At the r2SCAN meta-GGA level, the 2p core orbital of vanadium in NbVO4 (I4_1md, No. 109) (reference: vanadium, in space group 229) shows a binding energy relative to the valence band maximum of 512.34 eV and a screening contribution to ΔEB of -0.29 eV.
At the r2SCAN meta-GGA level, the 2p core orbital of copper in dicalcium cuprate (Immm, No. 71) (reference: copper, in space group 225) (remark: Divalent Cu's line probably comes out about 2 eV too low, so even the shift's sign may be wrong) shows a binding energy relative to the valence band maximum of 932.04 eV, a core-level shift (CLS) of -0.66 eV and a screening contribution to ΔEB of -0.93 eV.
At the r2SCAN meta-GGA level, the 2p core orbital of copper in SrCu2O3 (Cmmm, No. 65) (reference: copper, in space group 225) (remark: Divalent Cu's line probably comes out about 2 eV too low, so even the shift's sign may be wrong) shows a binding energy relative to the valence band maximum of 931.62 eV, a core-level shift (CLS) of -1.08 eV and a screening contribution to ΔEB of -0.91 eV.
According to r2SCAN meta-GGA, the 2p core orbital of copper in copper monoxide (P4_2/mmc, No. 131) (reference: copper, in space group 225) (remark: Divalent Cu's line probably comes out about 2 eV too low, so even the shift's sign may be wrong) has a binding energy relative to the valence band maximum of 931.52 eV, a core-level shift (CLS) of -1.18 eV and a screening contribution to ΔEB of -1.50 eV.
According to r2SCAN meta-GGA, the Co 2p core level of BaCoOS (Cmcm) (reference: CoTe2, in space group 164) has a binding energy relative to the valence band maximum of 778.70 eV, a core-level shift (CLS) of 0.64 eV and a screening contribution to ΔEB of 0.31 eV.